* Nb₅Ge₃B (P6₃/mcm, hexagonal): DFT (r2SCAN) mean atomic volume 15.4 Å3/atom
* Zr₁₂(CN)C₇N₄ (P3m1, trigonal), no spin: DFT (r2SCAN) mean atomic volume 12.6 Å3/atom
* Ba₂Ti₂O₅ (P4/mmm, tetragonal): DFT (r2SCAN) mean atomic volume 14.4 Å3/atom
* VFe₆Ge (R3̄m, rhombohedral): DFT (r2SCAN) mean atomic volume 12.1 Å3/atom
* Cr2Ta2O11 (R-3m): r²SCAN+rVV10 mean atomic volume 14.0 Å3/atom
* AgZn₇Hf₈F₄₈ (P1̄, triclinic): PBE0 mean atomic volume 16.3 Å3/atom
* Ag4Zn7In4SbTe16 (I-4): HSEsol mean atomic volume 31.2 Å3/atom
* Li₃Pd₃Tl₂ (R3m, rhombohedral): DFT (r2SCAN) mean atomic volume 16.4 Å3/atom
* PbBe15Te8S8 (C2): r²SCANh mean atomic volume 19.1 Å3/atom
* SrIn₂As₂ (P6₃/mmc, hexagonal): r²SCAN+rVV10 mean atomic volume 28.1 Å3/atom
* BiRhSe (P213): r²SCAN+rVV10 mean atomic volume 21.0 Å3/atom
* Nd₂InTe (Cmcm, orthorhombic): DFT (r2SCAN) mean atomic volume 31.6 Å3/atom
* delafossite YCuO₂ (R3̄m, rhombohedral): hybrid DFT (HSE06) mean atomic volume 15.3 Å3/atom
* MgC4N6 (Pnnm): r²SCAN+rVV10 mean atomic volume 14.3 Å3/atom
* CaYIr4 (F-43m): DFT (r2SCAN) mean atomic volume 17.8 Å3/atom
* V₂₀RuSi₄C₇ (Cmm2, orthorhombic): DFT (r2SCAN) mean atomic volume 11.1 Å3/atom